Formula  Symmetry  Theory  Result
Ba2InSn  P21/m  DFT (r2SCAN)  Vzz at the In nucleus -5.62 ×10²¹ V/m²; ηQ(In) 0.03; In quadrupolar coupling magnitude 105 MHz; position of the highest-frequency peak in the indium NQR spectrum 17.5 MHz; Vzz at the Sn nucleus -9.54 ×10²¹ V/m²; ηQ(Sn) 0.76
cubic TbRh3C  Pm-3m  DFT (r2SCAN)  Vzz at the Tb nucleus 0.00 ×10²¹ V/m²; Vzz at the Rh nucleus 0.27 ×10²¹ V/m²; ηQ(Rh) 0.00; Vzz at the C nucleus 0.00 ×10²¹ V/m²
Zr3Ti2Co4  C2/m  DFT (r2SCAN)  Vzz at the Ti nucleus 6.57 ×10²¹ V/m²; ηQ(Ti) 0.26; Ti quadrupolar coupling magnitude 39.2 MHz; position of the highest-frequency peak in the titanium NQR spectrum 8.35 MHz
TlAlSnTe3  Cmcm  r2SCAN+rVV10  Vzz at the Tl nucleus 3.61 ×10²¹ V/m²; ηQ(Tl) 0.66; Vzz at the Al nucleus -1.78 ×10²¹ V/m²; ηQ(Al) 0.50; Al quadrupolar coupling magnitude 6.30 MHz; position of the highest-frequency peak in the aluminum NQR spectrum 1.81 MHz
orthorhombic PdPt2As  Cmcm  DFT (r2SCAN)  Vzz at the As nucleus -4.39 ×10²¹ V/m²; ηQ(As) 0.75; As quadrupolar coupling magnitude 33.0 MHz; position of the highest-frequency peak in the arsenic NQR spectrum 18.0 MHz
hexagonal Ag3Ga3Sn  P63/mmc  DFT (r2SCAN)  Vzz at the Sn nucleus -3.70 ×10²¹ V/m²; ηQ(Sn) 0.00
trigonal RaSr2S3  P-3m1  r2SCAN+rVV10  Vzz at the Ra nucleus -15.9 ×10²¹ V/m²; ηQ(Ra) 0.00; Vzz at the Sr nucleus 1.10 ×10²¹ V/m²; ηQ(Sr) 0.00; Sr quadrupolar coupling magnitude 8.08 MHz; position of the highest-frequency peak in the strontium NQR spectrum 1.35 MHz
orthorhombic La2CuAu  Pmc21  DFT (r2SCAN)  Vzz at the Cu nucleus -3.97 ×10²¹ V/m²; ηQ(Cu) 0.35; Cu quadrupolar coupling magnitude 21.1 MHz; position of the highest-frequency peak in the copper NQR spectrum 10.8 MHz
trigonal Ca2Pd12Si7  P-3  DFT (r2SCAN)  Vzz at the Ca nucleus -0.59 ×10²¹ V/m²; ηQ(Ca) 0.00; Ca quadrupolar coupling magnitude 0.585 MHz; position of the highest-frequency peak in the calcium NQR spectrum 0.125 MHz
tetragonal Ca2LaGeN  P4/mmm  DFT (r2SCAN)  Vzz at the Ca nucleus -8.53 ×10²¹ V/m²; ηQ(Ca) 0.01; Ca quadrupolar coupling magnitude 8.41 MHz; position of the highest-frequency peak in the calcium NQR spectrum 1.80 MHz; Vzz at the La nucleus -28.1 ×10²¹ V/m²; ηQ(La) 0.00
orthorhombic LiCrSnS4  Imma  DFT (r2SCAN)  Vzz at the Li nucleus -0.041 ×10²¹ V/m²; ηQ(Li) 0.81; Li quadrupolar coupling magnitude 0.039 MHz; position of the highest-frequency peak in the lithium NQR spectrum 0.022 MHz; Vzz at the Cr nucleus -0.81 ×10²¹ V/m²; ηQ(Cr) 0.28
BaSrH2Se  Cmcm  DFT (r2SCAN)  Vzz at the Se nucleus 5.16 ×10²¹ V/m²; ηQ(Se) 0.58
rhombohedral V4Mo  R-3m  DFT (r2SCAN)  Vzz at the Mo nucleus -1.31 ×10²¹ V/m²; ηQ(Mo) 0.00; Mo quadrupolar coupling magnitude 0.699 MHz; position of the highest-frequency peak in the molybdenum NQR spectrum 0.210 MHz
trigonal NiPtBi  P-3m1  r2SCAN+rVV10  Vzz at the Ni nucleus -2.66 ×10²¹ V/m²; ηQ(Ni) 0.00; Ni quadrupolar coupling magnitude 10.4 MHz; position of the highest-frequency peak in the nickel NQR spectrum 5.21 MHz; Vzz at the Bi nucleus 4.17 ×10²¹ V/m²; ηQ(Bi) 0.00
orthorhombic SrIn2NpF8  Pmmm  r2SCAN+U  Vzz at the Sr nucleus -2.60 ×10²¹ V/m²; ηQ(Sr) 0.78; Sr quadrupolar coupling magnitude 19.2 MHz; position of the highest-frequency peak in the strontium NQR spectrum 3.03 MHz; Vzz at the In nucleus 3.74 ×10²¹ V/m²; ηQ(In) 0.45
tetragonal TiVGa  P4/nmm  DFT (r2SCAN)  Vzz at the Ti nucleus 0.20 ×10²¹ V/m²; ηQ(Ti) 0.00; Ti quadrupolar coupling magnitude 1.22 MHz; position of the highest-frequency peak in the titanium NQR spectrum 0.262 MHz; Vzz at the V nucleus 1.67 ×10²¹ V/m²; ηQ(V) 0.00
tetragonal CsPb  I41/acd  DFT (r2SCAN)  Vzz at the Pb nucleus 15.3 ×10²¹ V/m²; ηQ(Pb) 0.71
hexagonal Sr5As3H  P63/mcm  r2SCAN+rVV10  Vzz at the As nucleus 4.38 ×10²¹ V/m²; ηQ(As) 0.63; As quadrupolar coupling magnitude 33.0 MHz; position of the highest-frequency peak in the arsenic NQR spectrum 17.5 MHz; Vzz at the H nucleus 0.046 ×10²¹ V/m²; ηQ(H) 0.00
Li3HTe  Pm-3m  DFT (r2SCAN)  Vzz at the Li nucleus -0.06 ×10²¹ V/m²; ηQ(Li) 0.00; Li quadrupolar coupling magnitude 0.058 MHz; position of the highest-frequency peak in the lithium NQR spectrum 0.029 MHz; Vzz at the H nucleus 0.00 ×10²¹ V/m²; Vzz at the Te nucleus 0.00 ×10²¹ V/m²
orthorhombic CaFe2SiC  Cmcm  DFT (r2SCAN)  Vzz at the Si nucleus 2.96 ×10²¹ V/m²; ηQ(Si) 0.56; Vzz at the C nucleus -2.87 ×10²¹ V/m²; ηQ(C) 0.25
BaAgSn2  Cmcm  DFT (r2SCAN)  Vzz at the Ba nucleus -2.87 ×10²¹ V/m²; ηQ(Ba) 0.27; Ba quadrupolar coupling magnitude 16.4 MHz; position of the highest-frequency peak in the barium NQR spectrum 8.30 MHz; Vzz at the Ag nucleus -2.89 ×10²¹ V/m²; ηQ(Ag) 0.31
CsIn2PuCl6  C2  r2SCAN+U  Vzz at the Cs nucleus -8.30 ×10²¹ V/m²; ηQ(Cs) 0.01; Cs quadrupolar coupling magnitude 0.689 MHz; position of the highest-frequency peak in the cesium NQR spectrum 0.148 MHz; Vzz at the In nucleus -7.32 ×10²¹ V/m²; ηQ(In) 0.10
monoclinic (NH4)2HPO4  P21/c  r2SCAN+rVV10  Vzz at the P nucleus 3.07 ×10²¹ V/m²; ηQ(P) 0.26
trigonal KMgPuBr6  P-31c  r2SCAN+U  Vzz at the K nucleus -0.36 ×10²¹ V/m²; ηQ(K) 0.23; K quadrupolar coupling magnitude 0.519 MHz; position of the highest-frequency peak in the potassium NQR spectrum 0.262 MHz; Vzz at the Mg nucleus -0.089 ×10²¹ V/m²; ηQ(Mg) 0.39